According to r2SCAN+D3(BJ)-ATM, the (001) surface of ThGeO4 (I41/a) (5.7 Å film) has a γ_surf of 1.2 J/m².